Computed values

decomposition of adsorbed Al(C2H5)F2 to adsorbed AlF2 and adsorbed C2H5 on Al/Ru-terminated RuAl(110) by rev-vdW-DF2 -> Al-C bond length in the transition state (breaking bond) 2.38 Å, magnitude of the imaginary vibrational wavenumber at the saddle point, slab kept rigid 110 cm⁻¹, net adsorbate charge at the transition state from Bader analysis 0.00 e, ZPE difference between transition state and initial state -0.02 eV
reaction Al(C2H5)(dmap)* → Al(dmap)* + C2H5* on Al/Cu-terminated θ-CuAl2(101), dmap: 1-dimethylamino-2-propoxide by rev-vdW-DF2 -> Al-C bond length in the transition state (breaking bond) 2.39 Å, magnitude of the imaginary vibrational wavenumber at the saddle point, slab kept rigid 88 cm⁻¹, net adsorbate charge at the transition state from Bader analysis -0.37 e, ZPE difference between transition state and initial state -0.03 eV
the reaction Al(EtCp)* → Al* + (EtCp)* on Al-terminated NiAl(100) by rev-vdW-DF2 (remark: the barrier may be far too high, as the path may not begin at the reactant's lowest pose) -> Al-C bond length in the transition state (breaking bond) 2.21 Å, magnitude of the imaginary vibrational wavenumber at the saddle point, slab kept rigid 34 cm⁻¹, ZPE difference between transition state and initial state 0.04 eV
AlH(CH3)2* → AlH(CH3)* + CH3* on Br-precovered, Al-terminated Al3Ta(110) (7.2 Br/nm²), supercell area of 1.4 nm² by rev-vdW-DF2 (remark: the layer has a lower arrangement that the search missed; the surface itself rearranges; counts from the reactant's rearranged layer; the top may be too high, as its layer is in a higher form than the reactant's; may include a further rebuilding of the surface) -> Al-C bond length in the transition state (breaking bond) 2.37 Å, magnitude of the imaginary vibrational wavenumber at the saddle point, slab kept rigid 71 cm⁻¹, net adsorbate charge at the transition state from Bader analysis 0.15 e, ZPE difference between transition state and initial state -0.05 eV